## monoclinic neodymium iodate (Nd(IO3)3) (P2_1/c)
HSE06 results
remark: 4f levels left out
calculated VBM–CBM gap: 4.9 eV

## Y4In2Se7 (P21/m)
r2SCAN+rVV10 results
calculated VBM–CBM gap: 0.8 eV

## tetragonal Sc2Sn3Bi (I4_1/amd)
r2SCAN results
calculated VBM–CBM gap: 0.0 eV

## hexagonal Y3Pt8Ga6 (P-6m2)
r2SCAN results
calculated VBM–CBM gap: 0.0 eV

## cubic Sr4Sb6O19 (I23)
HSE06 results
calculated VBM–CBM gap: 3.4 eV

## orthorhombic BeSiO3 (Ibam)
PBE0 results
calculated VBM–CBM gap: 8.3 eV

## tetragonal Ca3Ag8PtV16O48 (P4)
r2SCANh results
calculated VBM–CBM gap: 2.6 eV

## cubic Ti(CN2)2 (Pn-3m)
HSE06 results
calculated VBM–CBM gap: 2.7 eV

## tetragonal Cs2NaLi4SbTe2 (P4/nmm)
HSE06+D3 results
calculated VBM–CBM gap: 1.8 eV

## orthorhombic lithium titanyl arsenate (LiTiO(AsO4)) (Pnma)
DD-r2SCANH with spin-orbit coupling results
calculated VBM–CBM gap: 6.5 eV

## Pb2La2O7 (Fd-3m)
HSE06 results
calculated VBM–CBM gap: 2.2 eV

## orthorhombic BaLa2NiO5 (Immm)
r2SCAN+U results
calculated VBM–CBM gap: 2.6 eV

## monoclinic TlCu12In6Al5S24 (C2)
DD-r2SCANH with spin-orbit coupling results
calculated VBM–CBM gap: 1.7 eV

## Re9Al8Si10 (I4mm)
PBEsol results
calculated VBM–CBM gap: 0.0 eV

## CsGaSe2-mC64 (C2/c)
r2SCAN results
calculated VBM–CBM gap: 2.4 eV

## monoclinic gallium arsenate (GaAsO4) (P2_1/c)
HSE06 results
calculated VBM–CBM gap: 4.6 eV

## monoclinic BiSn5Se6 (P2_1/m)
rev-vdW-DF2 results
calculated VBM–CBM gap: 0.0 eV

## rhombohedral Na3Cu3P2 (R-3m)
r2SCAN results
calculated VBM–CBM gap: 0.6 eV

## monoclinic indium niobate (InNbO4) (P2/c)
r2SCANh results
calculated VBM–CBM gap: 4.7 eV

## ZnGa2GeP4 (I-42m)
HSE06 results
calculated VBM–CBM gap: 2.1 eV

## RbLaO2 (R-3m)
HSE06 results
calculated VBM–CBM gap: 4.8 eV

## RaGeSi5N8 (Cm)
HSE06 results
calculated VBM–CBM gap: 4.7 eV

## orthorhombic RbAu(OH)4 (I222)
HSE06 results
calculated VBM–CBM gap: 4.5 eV

## cubic Rb8PdI6 (Pm-3m)
HSE06 results
calculated VBM–CBM gap: 1.2 eV